Simulation summary

C7H6NNaO3S2 [P212121] by HSE06 => calculated monolayer band gap 3.53 eV
lutetium bromide LuBr3 [R-3, No. 148] by HSE06 => calculated monolayer band gap 5.49 eV
platinum rhodium telluride Pt3RhTe8 [C2/m, No. 12] by r2SCAN+rVV10 => calculated monolayer band gap 0.00 eV
PbAtF [P4/nmm, No. 129] by HSE06 => calculated monolayer band gap 2.48 eV
C6H4BrHgNO2 [C2/c, No. 15] by HSE06 => calculated monolayer band gap 4.23 eV
As2Te2Se [R-3m, No. 166] by HSE06 => calculated monolayer band gap 1.20 eV
La-Co-Ni compound La6Co2Ni [P-31m, No. 162] by r2SCAN+rVV10 => calculated monolayer band gap 0.00 eV
lead protactinium chloride PbPaCl6 [C2/m, No. 12] by HSE06 => calculated monolayer band gap 3.11 eV